We ran HSE06 ΔSCF on r2SCAN geometries on the point defect Ge(Ga) in β-gallium oxide [C2/m] (charge +1, on the Ga site with 4 O at 1.84 to 1.87 Å, atom: Ga with 4 O at 1.83 to 1.88 Å, 3.1 Å from the defect) (remark: such values missed their lab check, which had only other elements) and found that its core-level Ga 2p binding-energy shift (relative to the same site in the perfect crystal) is 0.52 eV and its core-level Ga 2p binding-energy shift (relative to the mean over Ga's sites in the perfect crystal) is 0.56 eV.
We ran LAK ΔSCF on r2SCAN geometries on a Ga atom (neighbours O at 1.82, 1.86 and 1.94 Å; H at 1.56 Å; nearest metal Ga at 3.02 Å; 1.56 Å from the defect) at an O vacancy holding one H (charge +1; as H on metal; the missing O was bonded to 3 Ga; nearest metals Ga at 1.8 Å, Ga at 2.3 Å, Ga at 2.8 Å, Ga at 3.0 Å and Ga at 3.1 Å) in a-InGaZnO (In:Ga:Zn = 1:4:1) (remark: not checked against measurements; a learned potential made the glass; without the cell's charged background, about 0.2 eV higher per unit of positive charge) and found that its core-level Ga 2p binding-energy shift (relative to its element's mean in the defect-free film) is 0.08 eV.